| formula | case | method | remark | C44 [GPa] | C55 [GPa] | C66 [GPa] |
|---|---|---|---|---|---|---|
| ZrO₂:(Mg,Nb) in the polar Pca2₁ phase, on 3.12% and 6.25% of cation sites respectively | stress-free, one quasi-random Zr29Nb2MgO64 cell, single domain, axis 1 the long one and 3 along the polarization as counted from fluorite | GGA-PBEsol | not checked against measurements | 79 | 80 | 115 |
| Nd-substituted polar orthorhombic Hf₀.₅Zr₀.₅O₂ with Nd on 12.5% of cation sites and 3.12% of the O sites vacant to compensate it | stress-free, one quasi-random Hf14Zr14Nd4O62 cell, single domain, axis 1 the long one and 3 along the polarization as counted from fluorite | GGA-PBEsol | not checked against measurements | 69 | 55 | 91 |
| HfO₂ doped with 6.25% Mo (cation-site basis) in the polar orthorhombic Pca2_1 phase, with 3.12% cation vacancies (cation-site basis) as charge compensation | stress-free, one quasi-random Hf29Mo2O64 cell, single domain, axis 1 the long one and 3 along the polarization as counted from fluorite | GGA-PBEsol | not checked against measurements | 81 | 82 | 119 |
| Sr-substituted polar orthorhombic Hf₀.₅Zr₀.₅O₂ with Sr on 3.12% of cation sites and 1.56% of the O sites vacant to compensate it | (111) film at 0% biaxial strain, one quasi-random Zr16Hf15SrO63 cell, single domain, axis 1 the long one and 3 along the polarization as counted from fluorite | r2SCAN+rVV10 | not checked against measurements | 89 | 86 | 120 |
| Gd-substituted polar orthorhombic ZrO₂ with Gd on 6.25% of cation sites and 1.56% of the O sites vacant to compensate it | (001) film at -2% biaxial strain, one quasi-random Zr30Gd2O63 cell, single domain, axis 1 the long one and 3 along the polarization as counted from fluorite | GGA-PBEsol | not checked against measurements | 64 | 77 | 117 |
| Ge-substituted Pca2₁ Hf₀.₅Zr₀.₅O₂, 6.25% of cation sites | (001) film at -1% biaxial strain, one quasi-random Hf15Zr15Ge2O64 cell, single domain, axis 1 the long one and 3 along the polarization as counted from fluorite | GGA-PBEsol | not checked against measurements | 83 | 78 | 121 |
| polar orthorhombic (Pca21) Hf0.5Zr0.5O2 with Ce on 12.5% of the cation sites | (111) film at +2% biaxial strain, one quasi-random Hf14Zr14Ce4O64 cell, single domain, axis 1 the long one and 3 along the polarization as counted from fluorite | r²SCAN | not checked against measurements | 77 | 53 | 92 |
| orthorhombic Pca2_1 HfO₂ with Al and Ce on 12.5% and 6.25% of the cation sites and compensating V_O on 3.12% of the O sites | stress-free, one quasi-random Hf26Al4Ce2O62 cell, single domain, axis 1 the long one and 3 along the polarization as counted from fluorite | r2SCAN+rVV10 | not checked against measurements | 79 | 44 | 90 |
| Mg-substituted polar orthorhombic ZrO₂ with Mg on 3.12% of cation sites and 1.56% of the O sites vacant to compensate it | (001) film at 0% biaxial strain, one quasi-random Zr31MgO63 cell, single domain, axis 1 the long one and 3 along the polarization as counted from fluorite | r2SCAN+rVV10 | not checked against measurements | 81 | 80 | 115 |
| ferroelectric orthorhombic phase of HfO₂ with 6.25% Ce on cation sites, the dopants filling neighbouring cation layers perpendicular to [010] one after another | stress-free, Hf30Ce2O64 cell, single domain, axis 1 the long one and 3 along the polarization as counted from fluorite | LDA | not checked against measurements | 93 | 97 | 136 |
| Dy-substituted polar orthorhombic HfO₂ with Dy on 6.25% of cation sites and 1.56% of the O sites vacant to compensate it | stress-free, one quasi-random Hf30Dy2O63 cell, single domain, axis 1 the long one and 3 along the polarization as counted from fluorite | HSE06 | not checked against measurements | 92 | 79 | 119 |
| ZrO₂:(Al,Ta) in the polar Pca2₁ phase, on 6.25% and 6.25% of cation sites respectively | (001) film at 0% biaxial strain, one quasi-random Zr28Al2Ta2O64 cell, single domain, axis 1 the long one and 3 along the polarization as counted from fluorite | GGA-PBEsol | not checked against measurements | 78 | 69 | 108 |
| polar orthorhombic ZrO₂ (space group Pca2_1) with 6.25% of the cations replaced by Sc and 3.12% of the anions replaced by F | stress-free, one quasi-random Zr30Sc2O62F2 cell, single domain, axis 1 the long one and 3 along the polarization as counted from fluorite | r²SCAN | not checked against measurements | 84 | 82 | 117 |
| In-substituted polar orthorhombic Hf₀.₅Zr₀.₅O₂ with In on 18.8% of cation sites and 4.69% of the O sites vacant to compensate it | stress-free, one quasi-random Hf13Zr13In6O61 cell, single domain, axis 1 the long one and 3 along the polarization as counted from fluorite | r2SCAN+rVV10 | not checked against measurements; the polar phase is strongly distorted; a more distorted form of the stress-free polar phase is lower | 65 | 62 | 83 |
| In-substituted polar orthorhombic ZrO₂ with In on 6.25% of cation sites and 1.56% of the O sites vacant to compensate it | stress-free, one quasi-random Zr30In2O63 cell, single domain, axis 1 the long one and 3 along the polarization as counted from fluorite | LDA | not checked against measurements | 80 | 82 | 114 |
| Pca2₁ Hf₀.₅Zr₀.₅O₂ | (001) film at -2% biaxial strain, one quasi-random Hf16Zr16O64 cell, single domain, axis 1 the long one and 3 along the polarization as counted from fluorite | LDA | not checked against measurements | 94 | 108 | 155 |
| Y:HfO₂ (polar Pca2_1, 12.5% cation substitution, adjacent cation planes ⊥ a filled in sequence, compensating vacancies on 3.12% of O sites) | stress-free, Hf28Y4O62 cell, single domain, axis 1 the long one and 3 along the polarization as counted from fluorite | HSE06 | not checked against measurements | 78 | 69 | 100 |
| Si-substituted Pca2₁ HfO₂, 6.25% of cation sites | (111) film at +2% biaxial strain, one quasi-random Hf30Si2O64 cell, single domain, axis 1 the long one and 3 along the polarization as counted from fluorite | GGA-PBEsol | not checked against measurements; the polar phase is strongly distorted | 75 | -20 | 79 |
| Y-substituted polar orthorhombic ZrO₂ with Y on 12.5% of cation sites and 3.12% of the O sites vacant to compensate it | stress-free, one quasi-random Zr28Y4O62 cell, single domain, axis 1 the long one and 3 along the polarization as counted from fluorite | LDA | not checked against measurements; a more distorted form of the stress-free polar phase is lower | 67 | 67 | 100 |
| polar orthorhombic (Pca21) ZrO2 with Sr on 3.12% of the cation sites and compensating vacancies on 1.56% of the O sites | (001) film at -1% biaxial strain, one quasi-random Zr31SrO63 cell, single domain, axis 1 the long one and 3 along the polarization as counted from fluorite | LDA | not checked against measurements | 85 | 89 | 124 |
| polar orthorhombic (Pca21) Hf0.5Zr0.5O2 with Al on 18.8% of the cation sites and compensating vacancies on 4.69% of the O sites | stress-free, one quasi-random Hf13Zr13Al6O61 cell, single domain, axis 1 the long one and 3 along the polarization as counted from fluorite | LDA | not checked against measurements | 76 | 70 | 81 |
| o-Hf₀.₇₅Zr₀.₂₅O₂ (Pca2₁, polar) with 1.56% of O sites vacant and uncompensated | stress-free, one quasi-random Hf24Zr8O63 cell, single domain, axis 1 the long one and 3 along the polarization as counted from fluorite | HSE06 | not checked against measurements | 97 | 89 | 132 |
| ZrO₂:(Sc,V) in the polar Pca2₁ phase, on 3.12% and 3.12% of cation sites respectively | stress-free, one quasi-random Zr30ScVO64 cell, single domain, axis 1 the long one and 3 along the polarization as counted from fluorite | HSE06 | not checked against measurements | 81 | 65 | 104 |
| Pca2_1 ZrO₂ with 12.5 cat.% Y clustered on adjacent cation sites and compensating V_O on 3.12% of O sites | stress-free, Zr28Y4O62 cell, single domain, axis 1 the long one and 3 along the polarization as counted from fluorite | LDA | not checked against measurements; the polar phase is strongly distorted | 67 | 65 | 91 |